## bare α-Al2O3(0001), Si atom (in SiH3; bonded to 3 H, and to O of the surface) of reacted SiH4 (split into SiH3 (on Al and O) and H (on Al)), coverage 0.73 per nm²
HSE06 ΔSCF on r2SCAN+rVV10 geometries results
remark: not checked against measurements; other products may be lower
Si 2p3/2 binding energy shift relative to Si bonded to 4 H in gas-phase SiH4: 0.03 eV

## Mo(110), with half a layer of O in threefold hollows (2×1), Si atom (in SiH3; bonded to 3 H, and to O of the surface) of reacted SiH4 (split into SiH3 (on O) and H (on Mo)), coverage 0.89 per nm²
PBEsol ΔSCF on r2SCAN+rVV10 geometries results
remark: not checked against measurements; other products may be lower
Si 2p3/2 CLS relative to Si coordinated to 4 H in an isolated SiH4 molecule, with the pre-adsorption surface work function added: -0.73 eV

## bare β-Si3N4(0001), Si atom (in C4H11NSi; bonded to 2 C and N, and to N of the surface) of reacted SiMe3(NMe2) (split into C4H11NSi (on N and Si), H (on N) and CH3 (on Si)), coverage 0.67 per nm²
r2SCAN ΔSCF on r2SCAN+rVV10 geometries results
remark: not checked against measurements; the surface is metastable, as it has a lower form; other products may be lower
Si 2p3/2 binding energy shift with respect to Si bound to one N and 3 C in gaseous (dimethylamino)trimethylsilane: 1.93 eV
initial-state part of the Si 2p3/2 shift (relative to Si bonded to N and 3 C in gaseous SiMe3(NMe2)): 3.34 eV
final-state (screening) part of the Si 2p3/2 shift (relative to Si bonded to N and 3 C in gaseous SiMe3(NMe2)): -1.41 eV

## clean Ru(0001) surface, Si atom (in SiH; bonded to H, and to 3 Ru of the surface) of the adsorbed product of the step SiH3(NiPr2) → SiH3* + NiPr2*, surface coverage 0.99 nm⁻²
r2SCAN ΔSCF on r2SCAN+rVV10 geometries results
remark: not checked against measurements; the product may have lower forms
Si 2p3/2 core-electron binding energy shift (ΔCEBE) relative to Si attached to 3 H and N in an isolated SiH3(NiPr2) molecule, once the adsorbate-free surface's work function is added: -1.57 eV
initial-state part of the Si 2p3/2 shift (relative to Si bonded to 3 H and N in gaseous SiH3(NiPr2), after adding the adsorbate-free surface's work function): 1.72 eV
final-state (screening) part of the Si 2p3/2 shift (relative to Si bonded to 3 H and N in gaseous SiH3(NiPr2), after adding the adsorbate-free surface's work function): -3.29 eV